First-principles data

Formula, Space group, System, Method, Remark, Result, experimental value
CsHgAlTe3, C2/c, -, DFT (r2SCAN), -, volume per atom 39.0 A^3/atom, -
2H-MoS2, -, carriers: electrons, "PBEsol, with HSE06's band energies", -, "electron mobility along the highest-mobility axis (full matrix elements) 150 cm²/Vs; electron mobility perpendicular to the c axis in a tetragonal, trigonal or hexagonal crystal 150 cm²/Vs; mobility of electrons along the unique axis c of a uniaxial crystal 27 cm²/Vs; weighted electron mobility μ(m*_DOS/me)^(3/2) 580 cm²/Vs; electron transport lifetime τtr 43 fs; absolute value of the Seebeck coefficient S at n = 10¹⁸ cm⁻³ (n-type, same model) 570 μV/K", -
WO3, R3c, -, DFT (r2SCAN), -, electronic contribution to the dielectric constant from r2SCAN 5.32, WO3 (P21/c): electronic permittivity 5 (300 K)
La5Mo4O16, P1, -, r2SCAN+U, -, volume per atom 13.3 A^3/atom, -
BaHfS3, P63/mmc, "gap: own, wavelength: 248, period: 100, width: 30, height: 150", "r2SCAN, with independent particles", -, optical constant n of the film at a wavelength of 248 nm 2.44; optical constant k of the film at 248 nm 1.37, -
TiMo2Ge, Fm-3m, -, DFT (PBEsol), -, calculated density 8.73 g/cc; ΔE vs. competing phases 369 meV per atom; D(EF) 1.50 per eV per atom, -
CaPr3Ni4, P-6m2, -, DFT (r2SCAN), 4f moments left out; the magnetic order is undecided, site magnetic moment (max.) 0.38 Bohr magnetons; saturation magnetisation μ_0M_s 0.00 T; magnitude of the spin polarization at the Fermi level 0.00 %; E(lowest non-FM order) − E(FM) -3 meV per magnetic atom, -
WSi2, P63/mmc, -, rev-vdW-DF2, -, calculated VBM–CBM gap 0.00 eV, "WSi2 (hexagonal, P6222): band gap 0.4 eV (film, resistivity vs temperature)"
Ag2Ni4MnFePd2(PO4)6, C2, -, r2SCAN+U, -, incompressibility 135 GPa, -
ZnAl2S4, Fd-3m, -, r2SCAN+rVV10, -, calculated density 3.30 g/cc; ΔE vs. competing phases -40 meV per atom; E_coh 4.28 eV per atom, "density 3.29 g/cm³ (spinel, X-ray density)"
Al8Si15As9, P-4m2, -, "r2SCAN, at 300 K with vibrations", -, r2SCAN volume at 300 K including vibrational effects 21.65 A^3/atom, -
NaBa2Ag(BO3)2, P21/c, -, DFT (r2SCAN), -, incompressibility 55 GPa, -
BiSbOSe2, C2/m, -, "HSE06+D3, of the electrons alone, at long wavelengths", -, n_max − n_min 0.430; refractive index 3.257, -
SrY3Te4, I4/mmm, -, DFT (r2SCAN), -, polarization contrast in reflectance at 555 nm 1 points, -
V2WO8, Cm, -, DFT (r2SCAN), -, electronic contribution to the dielectric constant from r2SCAN 5.53, -
Ti2O3, Ibca, -, "r2SCAN+U with independent particles and r2SCAN+U's gap, at long wavelengths", -, Δn(ω→0) in the IPA 0.100; static refractive index in the independent-particle approximation 2.49, -